According to DD-PBE0 on HSE06 geometries, Hf on La's site next to Sr on La's site in hexagonal La2O3 in P-3m1 (charge +1, spin 1/2, about C1 symmetry, nucleus: La with 7 O at 2.34 to 2.80 Å, 2.8 Å from the atom with the most spin) (remark: a lower, rearranged state exists; the isotropic part lacks core polarization) has a ¹³⁹La isotropic hyperfine coupling constant of -20.0 MHz and an anisotropic HF constant b of ¹³⁹La (defined by A∥ = a + 2b) of -1.21 MHz.